## Pd2Al (Pnma), Au on the Al site, 1-in-8 replacement
PBEsol results
average DOS within approximately ±0.4 eV of the Fermi level: 0.373 states/eV per atom

## VNi2Te3 (P21/m), two-dimensional (2D) nanosheet, 1-layer
LDA results
work function φ: 4.7 eV